Calculated properties

| Formula | Functional | Remark | Result |
|---|---|---|---|
| Sc migration in bulk Ru | DFT-r2SCAN | this method missed its lab check | activation energy including any defect formation 4.81 eV |
| Ta diffusion along the Σ11 (113)[1-10] symmetric tilt grain boundary in fcc Ir | DFT-PBEsol | the same calculation in r2SCAN missed its lab check | activation energy including any defect formation (along [1-10]) 3.01 eV; activation energy including any defect formation (along [33-2]) 4.23 eV; activation energy in the easiest direction minus the bulk's -1.73 eV; activation energy in the easiest direction minus the bulk's, plus the segregation energy -1.83 eV |
| GB diffusion of Cl in the Σ5 (310)[001] symmetric tilt GB of fcc Cu | RPBE | the same calculation in r2SCAN missed its lab check | activation energy including any defect formation (along [001]) 0.93 eV; activation energy including any defect formation (along [1-30]) 1.22 eV; activation energy in the easiest direction minus the bulk's -0.31 eV; activation energy in the easiest direction minus the bulk's, plus the segregation energy -1.47 eV |
| W diffusion along the Σ5 (001) twist grain boundary in bcc Mo | RPBE | the same calculation in r2SCAN missed its lab check | activation energy including any defect formation (along [310]) 2.44 eV; activation energy including any defect formation (along [-130]) 2.44 eV; activation energy in the easiest direction minus the bulk's -1.77 eV; activation energy in the easiest direction minus the bulk's, plus the segregation energy -1.74 eV |